Calculations on lutetium oxide fluoride (space group R-3m) (using the TbOF cell parameters) with r²SCAN (remark: doubtful) yield a hole conductivity effective mass (directional harmonic mean) of 3.872 m_e. With MGGAC, we obtain for ordered NiTe0.5Se1.5 (space group R-3m) an average DOS within approximately ±0.4 eV of the Fermi level of 0.440 states/eV per atom. Calculations on SrCaOsH6 (space group F-43m) with MACE-MPA-0 (machine-learned potential) yield a Voigt–Reuss–Hill shear modulus of 38.85 GPa, a Young's modulus (Voigt–Reuss–Hill average) of 95.83 GPa, an elastic stiffness constant C11 of 120.8 GPa, an elastic stiffness constant C12 of 29.43 GPa, an elastic stiffness constant C44 of 34.88 GPa and a polycrystalline Poisson's ratio ν (Hill average) of 0.233. With HSE06, we obtain for Co3Pt3Cu (space group Cm) a net magnetic moment μ of 1.01 Bohr magnetons per atom.